{"formula": "a shorted capacitor of tetragonal (P4mm) BaTiO3 (001) between Pt(001) electrodes", "case": "16 cation planes thick, ending in TiO2 below and BaO above, fcc Pt strained to fit the film, abrupt single-domain model, polarized toward the top interface", "xc": "LDA on r2SCAN+rVV10 geometries", "remark": "the same calculation in HSE06 missed its lab check", "E_C − E_F at the interface that the polarisation points away from [eV]": 0.30, "electron barrier height for polarization directed toward the interface [eV]": 0.77, "hole Schottky barrier height with polarization pointing away from the interface [eV]": 1.49, "hole injection barrier at the electrode to which the polarization points [eV]": 1.01}
{"formula": "a shorted capacitor of wurtzite Al0.75Sc0.25N (0001) between Ni(111) electrodes", "case": "8 cation planes thick, ordered alloy with zigzag chains of the rarer cation, fcc Ni strained to fit the film, abrupt single-domain model", "xc": "PBEsol with a finer k-mesh on r2SCAN+rVV10 geometries", "remark": "the same calculation in HSE06 missed its lab check", "E_C − E_F at the interface that the polarisation points away from [eV]": 1.76, "electron barrier height for polarization directed toward the interface [eV]": 2.04, "hole Schottky barrier height with polarization pointing away from the interface [eV]": 1.83, "hole injection barrier at the electrode to which the polarization points [eV]": 1.55}
{"formula": "a shorted capacitor of wurtzite GaN (0001) between Co(0001) electrodes", "case": "8 cation planes thick, hcp Co strained to fit the film, abrupt single-domain model", "xc": "r2SCAN+rVV10", "remark": "the same calculation in HSE06 missed its lab check; an electrode reconstructed; in GaN, electron barriers came out too high and hole barriers too low", "E_C − E_F at the interface that the polarisation points away from [eV]": 0.74, "electron barrier height for polarization directed toward the interface [eV]": 1.32, "hole Schottky barrier height with polarization pointing away from the interface [eV]": 1.56, "hole injection barrier at the electrode to which the polarization points [eV]": 0.98}
{"formula": "short-circuited Pt(001)/PbTiO₃(001)/Pt(001) capacitor with a tetragonal P4mm film", "case": "17-cation-layer film, TiO₂ termination, biaxial epitaxial strain of -1%, fcc-Pt strained to the film lattice, abrupt monodomain model", "xc": "r2SCAN+rVV10", "remark": "the same calculation in HSE06 missed its lab check", "E_C − E_F at the interface that the polarisation points away from [eV]": 1.03, "electron barrier height for polarization directed toward the interface [eV]": 0.98, "hole Schottky barrier height with polarization pointing away from the interface [eV]": 1.03, "hole injection barrier at the electrode to which the polarization points [eV]": 1.08}
{"formula": "a shorted capacitor of tetragonal (P4mm) BaTiO3 (001) between Fe(001) electrodes", "case": "17 cation planes thick, ending in TiO2, bcc Fe strained to fit the film, abrupt single-domain model", "xc": "PBEsol with a finer k-mesh on r2SCAN+rVV10 geometries", "remark": "the same calculation in HSE06 missed its lab check; carriers spilled into the film in r2SCAN+rVV10, so barriers and fields reflect a pinned band edge, not the interface", "E_C − E_F at the interface that the polarisation points away from [eV]": 0.09, "electron barrier height for polarization directed toward the interface [eV]": -0.14, "hole Schottky barrier height with polarization pointing away from the interface [eV]": 1.73, "hole injection barrier at the electrode to which the polarization points [eV]": 1.96}
{"formula": "wurtzite AlN(0001) capacitor with short-circuited Al(110) electrodes", "case": "thickness = 8 cation planes, misfit strain applied to the fcc Al electrodes, abrupt interfaces and a single domain assumed", "xc": "HSE06 band edges on the r2SCAN+rVV10 line-up", "remark": "this method missed its lab check", "E_C − E_F at the interface that the polarisation points away from [eV]": 2.53, "electron barrier height for polarization directed toward the interface [eV]": 2.57, "hole Schottky barrier height with polarization pointing away from the interface [eV]": 3.14, "hole injection barrier at the electrode to which the polarization points [eV]": 3.10}
{"formula": "short-circuited TaN(111)/ZnO(0001)/TaN(111) capacitor with a wurtzite film and N-terminated electrodes", "case": "single-domain slab with 8 cation planes, TaN in the NaCl structure strained to fit it, atomically abrupt interfaces", "xc": "LDA on r2SCAN+rVV10 geometries", "remark": "the same calculation in HSE06 missed its lab check; an electrode reconstructed; sensitive to the k-mesh; carriers spilled into the film in r2SCAN+rVV10, so barriers and fields reflect a pinned band edge, not the interface", "E_C − E_F at the interface that the polarisation points away from [eV]": -0.95, "electron barrier height for polarization directed toward the interface [eV]": -0.36, "hole Schottky barrier height with polarization pointing away from the interface [eV]": 1.71, "hole injection barrier at the electrode to which the polarization points [eV]": 1.12}
{"formula": "ferroelectric orthorhombic (Pca2_1) ZrO₂ (001) film sandwiched between short-circuited VO₂-terminated SrVO₃(001) electrodes", "case": "8 cation planes thick, cubic perovskite SrVO3 strained to fit the film, abrupt single-domain model, polarization counted from cubic fluorite", "xc": "HSE06 band edges on the r2SCAN+rVV10 line-up", "remark": "this method missed its lab check; the electrode is strained by up to 6.3%; an electrode reconstructed; sensitive to spin", "E_C − E_F at the interface that the polarisation points away from [eV]": 1.75, "electron barrier height for polarization directed toward the interface [eV]": 2.83, "hole Schottky barrier height with polarization pointing away from the interface [eV]": 3.81, "hole injection barrier at the electrode to which the polarization points [eV]": 2.73}
{"formula": "shorted FeCAP made of (001)-oriented Pca21 Hf₀.₅Zr₀.₅O₂ and Mo(110) electrodes", "case": "8 cation planes thick, ordered alloy, bcc Mo strained to fit the film, abrupt single-domain model, polarization counted from cubic fluorite, with Ta in place of all the outermost cations and 1/2 O added for each outermost cation at its top interface, polarized away from the top interface", "xc": "RPBE on r2SCAN+rVV10 geometries", "remark": "the same calculation in HSE06 missed its lab check", "E_C − E_F at the interface that the polarisation points away from [eV]": 1.80, "electron barrier height for polarization directed toward the interface [eV]": 1.30, "hole Schottky barrier height with polarization pointing away from the interface [eV]": 2.37, "hole injection barrier at the electrode to which the polarization points [eV]": 2.87}
{"formula": "RuAl(110)/w-GaN(0001)/RuAl(110) heterostructure under short-circuit boundary conditions", "case": "8-cation-plane slab, RuAl in the CsCl structure epitaxially strained to the slab, atomically abrupt contacts, no domain walls", "xc": "PBEsol on r2SCAN+rVV10 geometries", "remark": "the same calculation in HSE06 missed its lab check; the electrode is strained by up to 7.6%; in GaN, electron barriers came out too high and hole barriers too low", "E_C − E_F at the interface that the polarisation points away from [eV]": 0.65, "electron barrier height for polarization directed toward the interface [eV]": 1.01, "hole Schottky barrier height with polarization pointing away from the interface [eV]": 1.27, "hole injection barrier at the electrode to which the polarization points [eV]": 0.90}
{"formula": "MFM capacitor of o-phase (Pca21) Hf₀.₅Zr₀.₅O₂ (001) with its TaN(001) top and bottom electrodes shorted", "case": "NaCl-type TaN strained onto a cation-ordered film of 8 cation planes, sharp-interface monodomain model, polarization relative to the cubic CaF₂-type structure", "xc": "PBEsol with a finer k-mesh on r2SCAN+rVV10 geometries", "remark": "the same calculation in HSE06 missed its lab check; the electrode is strained by up to 6.9%", "E_C − E_F at the interface that the polarisation points away from [eV]": 1.18, "electron barrier height for polarization directed toward the interface [eV]": 0.92, "hole Schottky barrier height with polarization pointing away from the interface [eV]": 2.85, "hole injection barrier at the electrode to which the polarization points [eV]": 3.12}
{"formula": "short-circuited Cr(001)/BaTiO₃(001)/Cr(001) capacitor with a tetragonal P4mm film", "case": "film: 17 cation layers, termination: TiO₂, electrodes: Cr (bcc) strained to the film, model: abrupt single-domain", "xc": "HSE06 band edges on the r2SCAN+rVV10 line-up", "remark": "this method missed its lab check; sensitive to spin; carriers spilled into the film in r2SCAN+rVV10, so barriers and fields reflect a pinned band edge, not the interface", "E_C − E_F at the interface that the polarisation points away from [eV]": 0.94, "electron barrier height for polarization directed toward the interface [eV]": 0.30, "hole Schottky barrier height with polarization pointing away from the interface [eV]": 2.38, "hole injection barrier at the electrode to which the polarization points [eV]": 3.02}